interstitial H in amorphous In-Zn oxide (In:Zn = 1:2) (mean over 6 sites with 2 In + 1 Zn around the hydroxyl's O) was studied in HSE (remark: a learned potential made the glass; not checked against measurements), where its Em,min for one proton hop to another O, q = +1 equals 0.85 eV.
Within ωB97M-V//ωB97X-D3(BJ), gaseous WCl3(OH) (name: trichloro(hydroxo)tungsten) (remark: not checked against measurements) is found to have a VIE of 8.21 eV, an adiabatic ionization energy (AIE) of 7.78 eV, an electron affinity at the fixed neutral geometry of 1.17 eV, an adiabatic electron affinity of 2.12 eV and a vertical detachment energy of the anion of 3.05 eV.
Within B2GP-PLYP-D3(BJ)//ωB97X-D3(BJ), the gas-phase dissociative ionization e⁻ + SiEt(NMe2)3 → SiEt(NMe2)2 + NMe2⁺ + 2 e⁻ (remark: not checked against measurements; a ground state's spin is unsure; the ion is taken intact, though it has a lower isomer) is found to have a thermodynamic threshold (T = 0 K) of 12.95 eV.
Within r²SCAN, a regular Ga atom (as a self-trapping site) near the interface of amorphous SiO2 on amorphous InGaZnO4 (model 2) (6.1 Å into the amorphous InGaZnO4 from interface 2, at a site bonded to 4 O, Fermi level at the VBM of amorphous InGaZnO4) (remark: one site in one model; not checked against measurements) is found to have a formation energy of the 0 charge state from the as-built neutral site of 0.00 eV.